{"compound": "Mo1 S3 Se3 W2", "space_group": "Cm", "method": "PBE+D3(BJ)", "direction-averaged hole mass mh (harmonic mean) [m_0]": 0.749}
{"compound": "γ-InSe", "space_group": "R3m", "system": "sheet, 1 layer", "method": "LDA", "direction-averaged hole mass mh (harmonic mean) [m_0]": 3.947}
{"compound": "Bi1 Sb1 Se2 Te1", "space_group": "R3m", "method": "r2SCAN+D3(BJ)", "direction-averaged hole mass mh (harmonic mean) [m_0]": 0.128}
{"compound": "rubidium potassium tin oxide RbKSn2O3", "space_group": "R-3m", "method": "LDA", "direction-averaged hole mass mh (harmonic mean) [m_0]": 0.145, "isotropic shear modulus μ (Hill approximation) [GPa]": 22.43, "Young's modulus (Voigt–Reuss–Hill average) [GPa]": 55.90, "elastic tensor component C11 [GPa]": 97.46, "elastic tensor component C12 [GPa]": 26.32, "elastic tensor component C13 [GPa]": 6.75}
{"compound": "S1 Se1 W1", "space_group": "R3m", "method": "r2SCAN", "direction-averaged hole mass mh (harmonic mean) [m_0]": 0.668}
{"compound": "3R-MoSSe", "method": "PBE+D3(BJ)", "direction-averaged hole mass mh (harmonic mean) [m_0]": 0.767}
{"compound": "InAlO3", "space_group": "R32", "method": "PBEsol", "remark": "doubtful", "direction-averaged hole mass mh (harmonic mean) [m_0]": 1.701}
{"compound": "vanadium niobium oxide VNbO5", "space_group": "Pmc21", "method": "PBE", "remark": "doubtful", "direction-averaged hole mass mh (harmonic mean) [m_0]": 3.685}
{"compound": "gallium aluminum indium oxide Ga4AlIn3O12", "space_group": "R3", "method": "PBEsol", "remark": "doubtful", "direction-averaged hole mass mh (harmonic mean) [m_0]": 2.362}
{"compound": "As4 B3 Ga1", "space_group": "P-43m", "method": "mBJ", "direction-averaged hole mass mh (harmonic mean) [m_0]": 0.232}
{"compound": "Ba2 F2 Ga1 O4 Sc1", "space_group": "I4/mmm", "method": "LDA", "remark": "doubtful", "direction-averaged hole mass mh (harmonic mean) [m_0]": 1.103}
{"compound": "titanium cobalt iridium antimonide Ti4Co3IrSb4", "space_group": "P-43m", "method": "PBEsol", "direction-averaged hole mass mh (harmonic mean) [m_0]": 0.717, "TiCoSb–TiIrSb mixing energy (F-43m endmembers as reference) [meV atom⁻¹]": 16.65}